Simulation summary

crystal & system & theory & remark & result \\
\hline
amorphous InGaZnO$_4$ with a low mass density of 5.24 g cm⁻³ & O atom (bonded to 2 In and 2 Zn; to 2 In, 1 Ga and 1 Zn without the defect; 3.61 Å from the defect) at an O vacancy (charge 0; the missing O was bonded to 2 Ga and 1 Zn; nearest metals Zn at 1.5 Å, Ga at 1.5 Å, Ga at 2.6 Å, In at 3.3 Å and In at 3.8 Å) & LAK on r2SCAN geometries & such values missed their lab check; a learned potential made the glass; includes a lasting rearrangement of the glass & NQCC C_Q for ¹⁷O 2.67 MHz \\
amorphous In-Ga-Zn oxide (In:Ga:Zn = 1:2:1) & O atom (bonded to 1 In and 2 Ga; 3.51 Å from the defect) at an O vacancy holding one H (charge -1; as H on metal; the missing O was bonded to 3 In and 1 Ga; nearest metals Ga at 2.3 Å, In at 2.3 Å, In at 2.4 Å, In at 2.5 Å and Zn at 3.1 Å) & DFT (r2SCAN) & such values missed their lab check; a learned potential made the glass; it may ionize in a larger cell; metals trap two of the electrons, and in HSE06 such forms are almost never as stable as charge +1; includes a lasting rearrangement of the glass & NQCC C_Q for ¹⁷O 4.32 MHz; EFG tensor asymmetry 0.89 \\